{"formula": "monoclinic C10H12Cl2CuO6", "sg": "No. 15", "xc": "r²SCAN+rVV10", "average Bader volume of Cu [Å^3]": 9.1, "average Bader volume of H [Å^3]": 6.0, "average Bader volume of C [Å^3]": 8.2, "average Bader volume of O [Å^3]": 14.7, "average Bader volume of Cl [Å^3]": 27.4}